With HSE, we obtain for In3AlAs2Sb2 (space group P3m1) a theoretical bandgap of 0.2 eV.
Calculations on the (100) Pt2Ni surface (space group I4/mmm) (5.4 Å thick) with HSE yield a theoretical bandgap of 0.0 eV.
Calculations on CrNi3Mo4B4 (space group Aem2) with GGA-PBEsol yield a theoretical bandgap of 0.0 eV.
Calculations on Ba2GeO2Te2 (space group P21/m) with r²SCAN yield a theoretical bandgap of 1.3 eV.
With LDA, we obtain for the (10-10) Y3RhGa3Sn2 surface (space group P-62m) (12.4 Å thick) a theoretical bandgap of 0.0 eV.
With HSE, we obtain for the (11-20) NbInS2 surface (space group P-6m2) (6.6 Å thick) a theoretical bandgap of 0.0 eV.
Calculations on B4CO4 (space group I-4) with HISS yield a theoretical bandgap of 8.0 eV.
Calculations on Ta4Mo2C5 (space group C2) with HSE yield a theoretical bandgap of 0.0 eV.
Calculations on a thin (001)-oriented layer of Zr3Se4 (ca. 12 Å thick, outermost selenium exchanged for tellurium) with HISS yield a theoretical bandgap of 0.0 eV.
With HSE06+D3(BJ), we obtain for a 2D sheet of IrSnSe4 (space group C2/m) (2 layers thick) a theoretical bandgap of 0.0 eV.
Calculations on a thin (10-10)-oriented layer of BaCa3Pd (≈14-Å-thick layer with the outermost Ba substituted by Eu, indices in the ordered crystal's lattice basis) with HISS yield a theoretical bandgap of 0.0 eV.
Calculations on V3GaC (space group Cmcm) with GGA-PBEsol yield a theoretical bandgap of 0.0 eV.
Calculations on HfZrCl4Br4 (space group P2) with RS-DDH yield a theoretical bandgap of 5.0 eV.
Calculations on HfRhAl (space group Pnma) with r²SCAN+SOC yield a theoretical bandgap of 0.0 eV.
Calculations on HfNiGe2 (space group P4/nmm) with BLYP yield a theoretical bandgap of 0.0 eV.
Calculations on the (11-20) dhcp iron monohydride surface (6.5 Å thick) with HSE yield a theoretical bandgap of 0.0 eV.